## H atom in an interstitial position near the boundary between orthorhombic HfO2(100) and amorphous SiO2, depth of 0.7 Å in amorphous SiO2 from interface 1, 1 O neighbor(s) in charge state +1, 1 Si neighbor(s) in charge state -1
HSE06 results
remark: one site in one model; shallow levels aren't counted
stable charge state with the Fermi level at the VBM of orthorhombic HfO2: 1 e
stable charge state with the Fermi level at the CBM of orthorhombic HfO2: -1 e

## O vacancy near the interface of orthorhombic HfO2(100) on amorphous Al2O3, a-Al2O3 side, 5.1 Å from interface 2, site with 3 Al nearest neighbors
TASK results
remark: one site in one model; shallow levels aren't counted; a lower structure may be missing
stable charge state with the Fermi level at the VBM of orthorhombic HfO2: 2 e
stable charge state with the Fermi level at the CBM of orthorhombic HfO2: 0.00 e